Computed values

Task: estimate the r²SCAN+rVV10 result for C₁₈H₁₄O₄ (P-1, triclinic).
Answer: distance to the next valence band 0.00 eV

Q: What does r²SCAN+rVV10 give for C₁₅H₁₈N₂ (P-1, triclinic)?
A: The distance to the next valence band is 0.09 eV.